Simulation summary

According to DFT-r2SCAN, migration of the Cl interstitial in Ta (Im-3m) (highest-energy TS for 3D migration, Cl neighbors: 8 Ta) has a q_Bader(Cl) of -1.15 e and a chlorine atomic volume V from Bader partitioning of 15.0 Å3.

According to ωB97M-V//ωB97X-D3(BJ), gas-phase CO elimination from Ni(CO)2(N2)⁻ yielding Ni(CO)(N2)⁻ (remark: not checked against measurements; the double hybrid and the other functionals disagree) has a dissociation energy (T = 0 K) of 1.49 eV.